{"compound": "Bi2Sb2Te3Se3", "system": "sheet", "method": "GGA-PBE", "mean nearest-neighbour (NN) spacing [Å]": 2.900, "vertical distance between the top and bottom atoms [Å]": 7.672, "unit-cell parameter a [Å]": 4.236, "lattice parameter b [Å]": 7.332, "mean Te–neighbor distance (3 nearest neighbors) [Å]": 3.083, "mean Se–neighbor distance (3 nearest neighbors) [Å]": 2.927}
{"compound": "elemental tantalum (Ta)", "space_group": "Im3̄m, #229", "system": "(111) face, t_film = 6.6 Å", "method": "GGA-PBEsol", "mean nearest-neighbour (NN) spacing [Å]": 2.676, "film thickness (nucleus to nucleus) [Å]": 5.059, "shortest interatomic distance [Å]": 2.529}
{"compound": "NiPb₃P₄", "space_group": "I4̄2m, #121", "system": "(100) face, t_film = 11.9 Å", "method": "GGA-PBE", "mean nearest-neighbour (NN) spacing [Å]": 2.388, "film thickness (nucleus to nucleus) [Å]": 10.25, "shortest interatomic distance [Å]": 2.137}
{"compound": "Mn₂AuAl", "space_group": "Pmmm, #47", "system": "(110) face, t_film = 4.5 Å", "method": "GGA-PBEsol", "mean nearest-neighbour (NN) spacing [Å]": 2.643, "film thickness (nucleus to nucleus) [Å]": 2.468, "shortest interatomic distance [Å]": 2.609}
{"compound": "1T-titanium(IV) selenide", "system": "two-dimensional structure, number of layers: 1", "method": "PBE+D3(BJ)", "mean nearest-neighbour (NN) spacing [Å]": 2.549, "vertical distance between the top and bottom atoms [Å]": 3.137, "unit-cell parameter a [Å]": 3.480}
{"compound": "InAlAsSb", "space_group": "R3m, #160", "system": "(112̄0) face, t_film = 3.9 Å", "method": "GGA-PBEsol", "mean nearest-neighbour (NN) spacing [Å]": 2.527, "film thickness (nucleus to nucleus) [Å]": 3.495, "shortest interatomic distance [Å]": 2.411}
{"compound": "PtNi₆", "space_group": "C2/m, #12", "system": "(100) face, t_film = 9.9 Å", "method": "LDA", "mean nearest-neighbour (NN) spacing [Å]": 2.400, "film thickness (nucleus to nucleus) [Å]": 9.133, "shortest interatomic distance [Å]": 2.368}
{"compound": "FeNiB₂", "space_group": "Pmn2₁, #31", "system": "(100) face, t_film = 9.2 Å", "method": "GGA-PBEsol", "remark": "doubtful", "mean nearest-neighbour (NN) spacing [Å]": 1.933, "film thickness (nucleus to nucleus) [Å]": 7.710, "shortest interatomic distance [Å]": 1.797}
{"compound": "Pb3CdTe4", "space_group": "C2/m", "system": "(100) surface, 14.6 Å film", "method": "GGA-PBEsol", "mean nearest-neighbour (NN) spacing [Å]": 2.980, "film thickness (nucleus to nucleus) [Å]": 13.94, "shortest interatomic distance [Å]": 2.903}
{"compound": "TaVC", "space_group": "P3m1, #156", "system": "(112̄0) face, t_film = 7.5 Å", "method": "GGA-PBEsol", "mean nearest-neighbour (NN) spacing [Å]": 2.022, "film thickness (nucleus to nucleus) [Å]": 5.919, "shortest interatomic distance [Å]": 1.945}
{"compound": "CrFeAs", "space_group": "P4/nmm, #129", "system": "(100) face, t_film = 3.6 Å", "method": "GGA-PBEsol", "mean nearest-neighbour (NN) spacing [Å]": 2.338, "film thickness (nucleus to nucleus) [Å]": 2.786, "shortest interatomic distance [Å]": 2.285}
{"compound": "CuPt-ordered InGaSb2", "space_group": "R3m", "system": "(11-20) surface, 8.9 Å film", "method": "GGA-PBEsol", "mean nearest-neighbour (NN) spacing [Å]": 2.687, "film thickness (nucleus to nucleus) [Å]": 7.642, "shortest interatomic distance [Å]": 2.634}
{"compound": "Sn3V2O8", "space_group": "C2", "system": "sheet, 1 layer", "method": "rev-vdW-DF2", "mean nearest-neighbour (NN) spacing [Å]": 1.824, "vertical distance between the top and bottom atoms [Å]": 4.943, "unit-cell parameter a [Å]": 6.431, "lattice parameter b [Å]": 9.711}
{"compound": "YSc₂N₃", "system": "(110) slab, parent-cubic {100} orientation, thickness of about 9 Å, with replacement of the outermost yttrium by aluminum", "method": "GGA-PBEsol", "mean nearest-neighbour (NN) spacing [Å]": 2.113, "vertical distance between the top and bottom atoms [Å]": 6.776, "nearest-neighbor distance between a substituted site and the rest of the film [Å]": 1.957}
{"compound": "ordered GeTe₀.₅Se₀.₅", "system": "two-dimensional structure", "method": "GGA-PBE", "mean nearest-neighbour (NN) spacing [Å]": 2.621, "vertical distance between the top and bottom atoms [Å]": 3.153, "unit-cell parameter a [Å]": 8.675, "lattice parameter b [Å]": 9.291, "mean Te–neighbor distance (3 nearest neighbors) [Å]": 2.827, "mean Se–neighbor distance (3 nearest neighbors) [Å]": 2.622}
{"compound": "CuInAl", "space_group": "Fmmm", "system": "(110) surface, 4.4 Å film", "method": "GGA-PBEsol", "mean nearest-neighbour (NN) spacing [Å]": 2.579, "film thickness (nucleus to nucleus) [Å]": 3.307, "shortest interatomic distance [Å]": 2.482}
{"compound": "Bi3SbSe3Te3", "space_group": "Pm", "system": "sheet, 1 layer", "method": "PBE+D3(BJ)", "mean nearest-neighbour (NN) spacing [Å]": 2.912, "vertical distance between the top and bottom atoms [Å]": 7.676, "unit-cell parameter a [Å]": 4.201, "lattice parameter b [Å]": 7.245}
{"compound": "CaCd₂P₂", "space_group": "P3̄m1, #164", "system": "(112̄0) face, t_film = 6.5 Å", "method": "r²SCAN", "mean nearest-neighbour (NN) spacing [Å]": 2.659, "film thickness (nucleus to nucleus) [Å]": 4.583, "shortest interatomic distance [Å]": 2.592}
{"compound": "NiCr₂Te₄", "space_group": "C2/m, #12", "system": "(001) face, t_film = 11.9 Å", "method": "GGA-PBE", "mean nearest-neighbour (NN) spacing [Å]": 2.617, "film thickness (nucleus to nucleus) [Å]": 11.06, "shortest interatomic distance [Å]": 2.556}
{"compound": "FeAsS", "space_group": "P21/c", "system": "(001) surface, 7.9 Å film", "method": "GGA-PBEsol", "remark": "doubtful", "mean nearest-neighbour (NN) spacing [Å]": 2.171, "film thickness (nucleus to nucleus) [Å]": 6.072, "shortest interatomic distance [Å]": 2.095}
{"compound": "WMoSe₂Te₂", "space_group": "Cm, #8", "system": "two-dimensional structure, number of layers: 1", "method": "rev-vdW-DF2", "mean nearest-neighbour (NN) spacing [Å]": 2.602, "vertical distance between the top and bottom atoms [Å]": 3.785, "unit-cell parameter a [Å]": 3.413, "lattice parameter b [Å]": 5.888}
{"compound": "PdAl", "system": "(110) slab, t ≈ 9 Å, outermost Al atoms replaced with Mg", "method": "GGA-PBEsol", "mean nearest-neighbour (NN) spacing [Å]": 2.558, "vertical distance between the top and bottom atoms [Å]": 7.039, "nearest-neighbor distance between a substituted site and the rest of the film [Å]": 2.678}
{"compound": "α-cristobalite germanium(IV) oxide", "space_group": "P4₁2₁2, #92", "system": "(001) face, t_film = 5.4 Å", "method": "GGA-PBEsol", "mean nearest-neighbour (NN) spacing [Å]": 1.722, "film thickness (nucleus to nucleus) [Å]": 4.987, "shortest interatomic distance [Å]": 1.655}
{"compound": "ScVSi₄", "space_group": "F222, #22", "system": "(110) face, t_film = 4.1 Å", "method": "GGA-PBEsol", "mean nearest-neighbour (NN) spacing [Å]": 2.507, "film thickness (nucleus to nucleus) [Å]": 2.681, "shortest interatomic distance [Å]": 2.365}
{"compound": "ordered Mg₀.₂₅Zn₀.₇₅O", "space_group": "P3m1, #156", "system": "(112̄0) face, t_film = 8.1 Å", "method": "GGA-PBEsol", "mean nearest-neighbour (NN) spacing [Å]": 1.920, "film thickness (nucleus to nucleus) [Å]": 6.551, "shortest interatomic distance [Å]": 1.855}
{"compound": "CuAl₃", "space_group": "C2/m, #12", "system": "(010) face, t_film = 4.2 Å", "method": "GGA-PBEsol", "mean nearest-neighbour (NN) spacing [Å]": 2.642, "film thickness (nucleus to nucleus) [Å]": 2.902, "shortest interatomic distance [Å]": 2.451}
{"compound": "PtPd₃Ni₂Si₃", "space_group": "Amm2, #38", "system": "(010) face, t_film = 5.3 Å", "method": "GGA-PBEsol", "mean nearest-neighbour (NN) spacing [Å]": 2.310, "film thickness (nucleus to nucleus) [Å]": 4.121, "shortest interatomic distance [Å]": 2.244}
{"compound": "TaNbN", "space_group": "P4/nmm", "system": "(100) surface, 7.9 Å film", "method": "GGA-PBE", "mean nearest-neighbour (NN) spacing [Å]": 2.131, "film thickness (nucleus to nucleus) [Å]": 6.580, "shortest interatomic distance [Å]": 2.007}
{"compound": "cinnabar mercury(II) telluride", "system": "(101̄0) face, t_film = 6.5 Å", "method": "GGA-PBEsol", "mean nearest-neighbour (NN) spacing [Å]": 2.740, "film thickness (nucleus to nucleus) [Å]": 4.329, "shortest interatomic distance [Å]": 2.713}
{"compound": "211 MAX phase Zr₂AlC", "system": "(112̄0) face, t_film = 8.2 Å", "method": "LDA", "mean nearest-neighbour (NN) spacing [Å]": 2.294, "film thickness (nucleus to nucleus) [Å]": 6.432, "shortest interatomic distance [Å]": 2.143}
{"compound": "HfZrCO", "space_group": "R3m, #160", "system": "(112̄0) face, t_film = 8.1 Å", "method": "GGA-PBEsol", "mean nearest-neighbour (NN) spacing [Å]": 2.177, "film thickness (nucleus to nucleus) [Å]": 6.465, "shortest interatomic distance [Å]": 2.129}
{"compound": "InAlNSb", "space_group": "R3m, #160", "system": "(112̄0) face, t_film = 5.9 Å", "method": "GGA-PBE", "mean nearest-neighbour (NN) spacing [Å]": 2.121, "film thickness (nucleus to nucleus) [Å]": 4.995, "shortest interatomic distance [Å]": 1.802}